DFT results

## C6H9BBr3P (P21/c, No. 14)
r²SCAN + SOC results
r2SCAN+SOC band gap: 4.06 eV

## Pt2Au (I4/mmm)
r²SCAN results
DOS at EF: 1.19 per eV per atom

## SnIrS (P21/c)
r²SCAN results
average QTAIM charge of Sn: 0.98 e
average QTAIM charge of Ir: -0.35 e
average QTAIM charge of S: -0.63 e

## Ra(XeF2)5(AsF6)2 (Fmmm, No. 69)
r²SCAN results
As–F nearest-neighbor distance: 1.74 Å
Xe–F nearest-neighbor distance: 2.01 Å
Ra–F nearest-neighbor distance: 2.79 Å

## BaZn4 (I4/mmm, No. 139)
r²SCAN results
average Bader volume per Ba atom: 27.1 Å^3
average Bader volume per Zn atom: 20.8 Å^3

## LaEuCoH6 (F-43m)
r²SCAN results
wavelength at the reflectance minimum: 440 nm
reflectance at the dip: 18 %

## La4AsS3 (Pm-3m, No. 221)
r²SCAN+rVV10 results
DOS at EF: 0.46 per eV per atom

## Sr2PdSi3 (Fmmm, No. 69)
r²SCAN results
formation energy: -0.70 eV/atom

## C20H24CuN18O8 (P-1, No. 2)
r²SCAN + SOC results
copper orbital moment m_orb for the [1 −0.35 0.55] spin direction: 0.022 μB
copper orbital moment m_orb for the [1 −0.33 −0.79] spin direction: 0.028 μB

## BaMo3As3 (P63/m, No. 176)
r²SCAN results
electron occupation of the 4p subshell per arsenic atom: 3.9
occupied As 4p band center relative to the Fermi level: -2.44 eV

## K4Cd2PbSn (Amm2, No. 38)
r²SCAN shifted to the HSE06 gap + SOC results
long-wavelength limit of the optical refractive index n∞: 3.62
clamped-ion dielectric permittivity ε(∞): 13.1
n(589 nm): 3.69
Δn(λ → ∞): 0.853
optical birefringence at 589 nm: 1.923
direct optical absorption onset E_onset at 1 μm⁻¹: 0.55 eV

## C14H18Cu2N2O14 (P-1)
HSE06 results
calculated energy band gap: 3.72 eV